Computed values

With PET-OMat-S (machine-learned potential), we obtain for LiSbS2(001) surface in C2/c (10.9 Å thick) a surface energy of 0.15 J/m².
With rigid-ion Morse (force field), we obtain for TiGeO4(010) surface in Cmmm (16.3 Å thick) a surface energy of 1.74 J/m².
With r2SCAN, we obtain for SiGeO4(110) surface in I4_1md (6.5 Å thick) a surface energy of 1.22 J/m².
With PBEsol, we obtain for SrCdSi3(100) surface in I4mm (7.0 Å thick) a surface energy of 0.65 J/m².
Calculations on Hf2Ge(101) surface in I4/mcm (8.2 Å thick) with PBEsol yield a surface energy of 2.20 J/m².
Calculations on the (001) face of yttrium(III) oxide (Y2O3) in P-42_1c (8.8 Å thick) with MACE-MPA-0 (machine-learned potential) yield a surface energy of 1.28 J/m². As measured, Y2O3 (cubic, Ia-3) has a mean surface energy of 1.66 J/m² (surface enthalpy).
Calculations on Ni2Cu3(110) surface in I4/mmm (7.0 Å thick) with r2SCAN (remark: doubtful: it includes the strain energy of another functional's geometry) yield a surface energy of 2.08 J/m².
Calculations on tetragonal germanium oxide(001) surface (7.3 Å thick) with rigid-ion Morse (force field) yield a surface energy of 2.65 J/m².
With r2SCAN, we obtain for the (11-20) surface of ZrWN2 in P-6m2 (3.7 Å film) (remark: doubtful: it includes the strain energy of another functional's geometry) a surface energy of 1.40 J/m².
Calculations on NbTaSi2(010) surface in Amm2 (9.8 Å thick) with PET-MAD-S 1.6 (machine-learned potential) yield a surface energy of 2.32 J/m².
Calculations on tetragonal gamma-lithium metaaluminate(001) surface (11.0 Å thick) with PBE (remark: doubtful: it includes the strain energy of another functional's geometry) yield a surface energy of 1.59 J/m².
With MACE-MPA-0 (machine-learned potential), we obtain for LaMn2Ge2(101) surface in I4/mmm (3.8 Å thick) a surface energy of 1.36 J/m².
Calculations on the (11-20) surface of Ni3Cu3Al2 in R-3m (6.1 Å film) with PBE yield a surface energy of 1.62 J/m².
Calculations on the (010) surface of ZrGa2 in Cmmm (13.0 Å film) with vdW-DF-C09 (remark: doubtful: it includes the strain energy of another functional's geometry) yield a surface energy of 1.57 J/m².
Calculations on Ni2GeSi(010) surface in P2_1/m (5.1 Å thick) with PBE yield a surface energy of 1.55 J/m².
With PBE, we obtain for hcp ruthenium metal(10-10) surface (9.4 Å thick) a surface energy of 2.99 J/m².